Computed values

boron monoarsenide in #216, Frank partial at the edge of a vacancy-type faulted loop, Burgers vector 1/3⟨111⟩, line along ⟨110⟩, fault plane (111), core structure: 5/7 ring, with every atom fourfold, dipole array with cores 14 Å apart; r²SCAN (remark: not checked against measurements; the cell has little or no gap, so it may not be converged); mean core energy of the As and B cores for a core radius of one Burgers vector 1.522 eV/Å; average line energy of the As- and B-terminated dislocation cores, sum of core, elastic strain and fault terms 1.988 eV/Å
zinc(II) oxide in #186, 90° basal-plane Shockley partial, b = 1/3⟨1-100⟩, ξ ∥ ⟨11-20⟩, gliding on (0001), best core geometry from the search, dipole configuration under periodic boundary conditions, core spacing 15 Å; r²SCAN (remark: not checked against measurements; the cell has little or no gap, so it may not be converged; a split core, whose energy depends on the cell); mean core energy of the O and Zn cores for a core radius of one Burgers vector 0.460 eV/Å; average line energy of the O- and Zn-terminated dislocation cores, sum of core, elastic strain and fault terms 0.737 eV/Å
aluminium phosphide in #216, perfect dislocation with an angle of 60° between Burgers vector and line direction, Burgers vector 1/2⟨110⟩, line along ⟨110⟩, glide plane (111), core structure: shuffle set, with a fivefold column, dipole array with cores 18 Å apart; r²SCAN (remark: not checked against measurements; depends a little on where the elastic correction puts the line); mean core energy of the Al and P cores for a core radius of one Burgers vector 0.596 eV/Å
gallium(III) phosphide in #216, Frank partial at the edge of a vacancy-type faulted loop, Burgers vector 1/3⟨111⟩, line along ⟨110⟩, fault plane (111), core structure: 5/7 ring, with every atom fourfold, dipole array with cores 16 Å apart; r²SCAN (remark: not checked against measurements; the cell has little or no gap, so it may not be converged); mean core energy of the Ga and P cores for a core radius of one Burgers vector 0.956 eV/Å; average line energy of the Ga- and P-terminated dislocation cores, sum of core, elastic strain and fault terms 1.237 eV/Å